| compound | symmetry | method | result |
|---|---|---|---|
| Ga2GeO5 | Pnnm | HSE06 hybrid DFT | electronic part of the relative permittivity (εel) 3.14; refraction index 1.77; birefringence 0.016; optical reflectivity at photon energies below Eg 0.077; electronic polarizability 9.76 Å³ per formula unit |
| cubic AuBa2As | Fm-3m, #225 | r2SCAN and r2SCAN+rVV10 | electronic part of the relative permittivity (εel) 15.7; ε0 − ε∞ 14.0; refraction index 3.96; birefringence 0.000; optical reflectivity at photon energies below Eg 0.356; electronic polarizability 24.6 Å³ per formula unit |
| BaAl2Se2S2 | Cccm | r2SCAN and r2SCAN+rVV10 | electronic part of the relative permittivity (εel) 4.44; ε0 − ε∞ 3.38; refraction index 2.11; birefringence 0.132; optical reflectivity at photon energies below Eg 0.127; electronic polarizability 24.1 Å³ per formula unit |
| elpasolite cesium sodium yttrium chloride | - | HSE06 hybrid DFT | electronic part of the relative permittivity (εel) 2.66; refraction index 1.63; birefringence 0.000; optical reflectivity at photon energies below Eg 0.057; electronic polarizability 25.6 Å³ per formula unit |